Computed values

DFT-HSE06 gives tetragonal HfZr₂Pt₄Bi₄ [#121] a ΔH_f of -0.86 eV per atom.
DFT-r2SCAN predicts that tetragonal Ag₃AlS₄ [#121] has a ΔH_f of -0.40 eV per atom.
DFT-HSE06 gives hexagonal TiZnGa [#194] a ΔH_f of -0.36 eV per atom.
PET-OMat-S (machine-learned potential) gives Hf7Mn2 [C2/m] a ΔH_f of -0.07 eV per atom.
DFT-HSE06 predicts that tetragonal HfCd [#129] (remark: doubtful: it includes the strain energy of another functional's geometry) has a ΔH_f of -0.09 eV per atom.
MACE-MPA-0 (machine-learned potential) predicts that hexagonal BaPdO₃ [#194] has a ΔH_f of -1.54 eV per atom.
BEEF-vdW predicts that orthorhombic Cu₂ZnTiS₂Se₂ [#42] has a ΔH_f of -0.70 eV per atom.
PET-OMAD-S (machine-learned potential) gives monoclinic Mg₂Zn₂CdSe₄Te [#8] (Cm configuration, 47% heteroatomic pairs) a ΔH_f of -0.76 eV per atom.
DFT (LDA) gives trigonal CrMo₂Si₂C₅ [#156] a ΔH_f of 0.32 eV per atom.
DFT-r2SCAN gives monoclinic Sn₂CdHgS₄ [#10] a ΔH_f of -0.29 eV per atom.
DFT-PBEsol predicts that orthorhombic Sc₃PtGaAl₂SnGe [#46] has a ΔH_f of -0.82 eV per atom.
vdW-DF3-opt2 gives monoclinic CdTeSe₂ [#12] a ΔH_f of -0.21 eV per atom.
BLYP predicts that tetragonal TaAg₂Al₅ [#139] (remark: doubtful: it includes the strain energy of another functional's geometry) has a ΔH_f of -0.12 eV per atom.
DFT-HSE06 predicts that monoclinic Cs₃RhF₆ [#12] has a ΔH_f of -2.54 eV per atom.
AM05 predicts that V4C2SnGe [P-6m2] (remark: doubtful: it includes the strain energy of another functional's geometry) has a ΔH_f of -0.48 eV per atom.
DFT-HSE06 predicts that orthorhombic SrYMg₄Co₂ [#38] (remark: doubtful: a missing or small moment may come from starting with too little spin, or none) has a ΔH_f of 0.25 eV per atom.
DFT-PBEsol gives tetragonal Ti₂Cu₂GeSiSb₂ [#115] a ΔH_f of -0.33 eV per atom.
optB88-vdW gives tetragonal LuGaSn₂ [#129] (remark: doubtful: it includes the strain energy of another functional's geometry) a ΔH_f of -0.32 eV per atom.
MACE-MPA-0 (machine-learned potential) gives hexagonal BaCuBi [#194] a ΔH_f of -0.55 eV per atom.
RPA@r2SCAN predicts that Ti3MoGe2 [P-3m1] has a ΔH_f of -0.49 eV per atom.
PET-OMat-S (machine-learned potential) gives orthorhombic Pb₄CdTe₅ [#71] a ΔH_f of -0.38 eV per atom.
DFT-HSE06 predicts that tetragonal NiAu₄ [#139] (remark: doubtful: it includes the strain energy of another functional's geometry) has a ΔH_f of 0.08 eV per atom.
PET-MAD-S 1.6+D3(BJ) (machine-learned potential) predicts that orthorhombic C₈H₆Br₂N₂ [#29] has a ΔH_f of -0.07 eV per atom.
PET-MAD-S 1.6+D3(BJ) (machine-learned potential) gives BaAs2H8 [C2/m] (remark: doubtful: it relaxed to a cell whose proportions differ from the given one's by over 8%) a ΔH_f of 0.04 eV per atom.
rev-vdW-DF2 predicts that monoclinic VTiSe₃Te [#8] has a ΔH_f of -0.81 eV per atom.
DFT-PBEsol predicts that orthorhombic WSn₂ [#70] has a ΔH_f of 0.14 eV per atom.
DFT-HSE06 predicts that tetragonal Ta₂Al [#139] has a ΔH_f of -0.17 eV per atom. In the lab, Ta2Al (P42/mnm) shows a formation enthalpy of -34.2 kJ/mol (298 K, Knudsen effusion mass spectrometry).
r2SCAN+D4+SOC predicts that InGa3N3Sb [Cm] (remark: doubtful: it includes the strain energy of another functional's geometry) has a ΔH_f of -0.18 eV per atom.
DFT-PBEsol gives rhombohedral Cd₂Zn₃S₃Se₂ [#166] a ΔH_f of -0.47 eV per atom.
PET-OMAD-S (machine-learned potential) predicts that rhombohedral WNb [#166] has a ΔH_f of 0.43 eV per atom.
DFT-r2SCAN gives Al3In3N3P2As [P1] a ΔH_f of -0.50 eV per atom.
DFT-PBEsol predicts that monoclinic Ta₂Ir₃Co₃ [#6] has a ΔH_f of -0.47 eV per atom.